| formula | system | theory | remark | log10 of the reactive sticking coefficient at 300 °C, neglecting site blocking by the layer |
|---|---|---|---|---|
| elementary step MoO2I2* → MoOI2* + O* on CH3-covered Mo(321) with 7.2 preadsorbed CH3 per nm² | 1.11 nm² of surface per periodic cell | harmonic transition-state theory on r2SCAN+rVV10//rev-vdW-DF2 | the same calculation in rev-vdW-DF2 missed its lab check on clean surfaces' barriers; the saddle has no imaginary mode on a rigid slab; the layer rearranges into a higher form than its reference, and a lower one may exist; the search may have missed a lower arrangement of the layer; may be too fast, as any rise to the separated fragments isn't counted | 0.0 |